Calculated properties

alpha-ZnP2O6 (space group C2/c); r²SCAN+U, scaled to measurement; energy of Mn²⁺'s emission from r2SCAN+U: 1.96 eV
perovskite KZnF3; r²SCAN+U, scaled to measurement; energy of Mn²⁺'s emission from r2SCAN+U: 2.07 eV
CaMg2Al6O12 (space group P-6); r²SCAN+U, scaled to measurement; energy of Mn²⁺'s emission from r2SCAN+U: 1.60 eV
Ba2ZnCl6 (space group P21/c); r²SCAN+U, scaled to measurement; energy of Mn²⁺'s emission from r2SCAN+U: 1.74 eV
CdAl2Se2S2 (space group C2), ion: Mn2+; r²SCAN+U, scaled to measurement; energy of Mn²⁺'s emission from r2SCAN+U: 2.15 eV
Ca2O(OH)2 (space group P-3m1); r²SCAN+U, scaled to measurement; energy of Mn²⁺'s emission from r2SCAN+U: 1.76 eV
alpha-CdSO4, ion: Mn2+; r²SCAN+U, scaled to measurement; energy of Mn²⁺'s emission from r2SCAN+U: 2.24 eV
ordered Mg0.5Cd0.5Cl2 (space group P2/m), ion: Mn2+, site: Mg; r²SCAN+U, scaled to measurement; energy of Mn²⁺'s emission from r2SCAN+U: 1.88 eV
Ba2Mg(BO3)2 (space group R-3m); r²SCAN+U, scaled to measurement; energy of Mn²⁺'s emission from r2SCAN+U: 2.02 eV
CaHf(BO3)2 (space group R-3); r²SCAN+U, scaled to measurement; energy of Mn²⁺'s emission from r2SCAN+U: 2.27 eV
CaZnO2 (space group R-3m); r²SCAN+U, scaled to measurement; energy of Mn²⁺'s emission from r2SCAN+U: 1.68 eV
LiZn2GaO4 (space group Pc); r²SCAN+U, scaled to measurement; energy of Mn²⁺'s emission from r2SCAN+U: 2.43 eV
K2NiF4-type Cs2CdCl4 (space group I4/mmm); r²SCAN+U, scaled to measurement; energy of Mn²⁺'s emission from r2SCAN+U: 2.06 eV
CdSeO4 (space group Cmcm); r²SCAN+U, scaled to measurement; energy of Mn²⁺'s emission from r2SCAN+U: 2.45 eV
Sr2ZnF6 (space group C2/c); r²SCAN+U, scaled to measurement; energy of Mn²⁺'s emission from r2SCAN+U: 2.11 eV
Zn2SnF6 (space group P-31m); r²SCAN+U, scaled to measurement; energy of Mn²⁺'s emission from r2SCAN+U: 1.92 eV
MgZnCl4 (space group I-4); r²SCAN+U, scaled to measurement; energy of Mn²⁺'s emission from r2SCAN+U: 2.33 eV
K2CdP2O7 (space group P-421m); r²SCAN+U, scaled to measurement; energy of Mn²⁺'s emission from r2SCAN+U: 2.13 eV
KCaPO4 (space group P3m1); r²SCAN+U, scaled to measurement; energy of Mn²⁺'s emission from r2SCAN+U: 2.13 eV
Ca3Sc2Si3O12 garnet; r²SCAN+U, scaled to measurement; energy of Mn²⁺'s emission from r2SCAN+U: 2.17 eV
perovskite KMgF3 (space group Pm-3m); r²SCAN+U, scaled to measurement; energy of Mn²⁺'s emission from r2SCAN+U: 2.02 eV
TlZnF3 (space group Pm-3m); r²SCAN+U, scaled to measurement; energy of Mn²⁺'s emission from r2SCAN+U: 2.18 eV
Pb3ZnSnGe4O14 (space group P1); r²SCAN+U, scaled to measurement; energy of Mn²⁺'s emission from r2SCAN+U: 1.75 eV
ZnSnF6 (space group Pn-3); r²SCAN+U, scaled to measurement; energy of Mn²⁺'s emission from r2SCAN+U: 2.23 eV
NaZnAsO4 (space group P63); r²SCAN+U, scaled to measurement; energy of Mn²⁺'s emission from r2SCAN+U: 2.15 eV
Ac2ZnGeO6 (space group Fm-3m); r²SCAN+U, scaled to measurement; energy of Mn²⁺'s emission from r2SCAN+U: 1.77 eV
CdClF (space group P4/nmm), ion: Mn2+; r²SCAN+U, scaled to measurement; energy of Mn²⁺'s emission from r2SCAN+U: 1.90 eV
SrCdZnF6 (space group Aea2); r²SCAN+U, scaled to measurement; energy of Mn²⁺'s emission from r2SCAN+U: 2.15 eV
Cd(OH)2·H2O (space group P21/m); r²SCAN+U, scaled to measurement; energy of Mn²⁺'s emission from r2SCAN+U: 1.72 eV
BiCd2O2(PO4) (space group P212121); r²SCAN+U, scaled to measurement; energy of Mn²⁺'s emission from r2SCAN+U: 1.70 eV
K2MgAs2O7 (space group P-421m); r²SCAN+U, scaled to measurement; energy of Mn²⁺'s emission from r2SCAN+U: 2.26 eV
MgAl6C3O4 (space group R3); r²SCAN+U, scaled to measurement; energy of Mn²⁺'s emission from r2SCAN+U: 2.45 eV